Computed values

Cl/Si(100)-(2×1) (two Cl per dimer, one on each atom), recoil ejection of SiCl from the surface, SiCl recoiling as a unit along the outward normal, bound to the surface by 3 Si–Si bonds, its Si initially 1.94 Å below the uppermost atom, 1.18 nm² supercell at 0 K
functional: r²SCAN
remark: this method missed its lab check on differences between elements' cohesive energies
E_removal (neutral SiCl to infinite separation, unrelaxed): 6.23 eV

rearranged a-Si3N4 slab with NH2 and NH species, recoil ejection of H from the surface, H recoil perpendicular to and away from the surface, outermost site, 1 H–N surface bond, cell area 1.16 nm², 0 K
functional: HSE06 on r2SCAN geometries
remark: not checked against measurements; a learned potential made the glass
ΔE for removal of neutral H to infinity (all atoms frozen): 5.23 eV

rearranged form of α-cristobalite SiO2(101) with NH2, recoil ejection of NH2 from the surface, surface-normal impulse toward the vacuum on all of NH2, linked to the slab by 1 N–Si bond, its N located 0.89 Å below the uppermost atom, 1.63 nm² cell at 0 K
functional: PBEsol on r2SCAN geometries
remark: not checked against measurements
E_removal (neutral NH2 to infinite separation, unrelaxed): 5.57 eV

fluorinated monoclinic HfO2(001), with 7.6 bridging F per nm², recoil ejection of O from the surface, momentum imparted along the outward normal to O lying 1.71 Å below the uppermost atom and held to the surface by 3 O-Hf bonds, 1.06 nm² surface cell at 0 K
functional: RPBE on r2SCAN geometries
remark: not checked against measurements
ΔE for removal of neutral O to infinity (all atoms frozen): 9.16 eV

pristine AlN(10-10), recoil ejection of Al from the surface, momentum imparted along the outward normal to Al lying 0.21 Å below the uppermost atom and held to the surface by 3 Al-N bonds, 0.93 nm² surface cell at 0 K
functional: RPBE on r2SCAN geometries
remark: not checked against measurements
ΔE for removal of neutral Al to infinity (all atoms frozen): 10.60 eV

clean Ru(0001) surface after addition of 7.9 Cl/nm², recoil ejection of Cl from the surface, topmost Cl, bonded to 3 Ru atoms of the slab, initial velocity along the outward normal, 0.76 nm² supercell, T = 0 K
functional: PBEsol on r2SCAN geometries
remark: the same calculation in r2SCAN missed its lab check on differences between elements' cohesive energies
ΔE for removal of neutral Cl to infinity (all atoms frozen): 3.56 eV

clean W(110) surface after addition of 7.1 O/nm², recoil ejection of O from the surface, topmost O, bonded to 3 W atoms of the slab, initial velocity along the outward normal, 0.85 nm² supercell, T = 0 K
functional: r2SCAN+rVV10 on r2SCAN geometries
remark: the same calculation in r2SCAN missed its lab check on differences between elements' cohesive energies
ΔE for removal of neutral O to infinity (all atoms frozen): 7.47 eV

initially bare Cu(111), then modified (added F: 9.1 per nm²), recoil ejection of CuF from the surface, kick along the outward normal to the group CuF as a whole with ligands that it shared with its neighbours, which has 9 Cu-Cu, 1 Cu-F and 2 F-Cu bonds to the surface and whose Cu lies 1.33 Å below the highest atom, 0.66 nm² cell at 0 K
functional: RPBE on r2SCAN geometries
remark: the same calculation in r2SCAN missed its lab check on differences between elements' cohesive energies
E_removal (neutral CuF to infinite separation, unrelaxed): 3.07 eV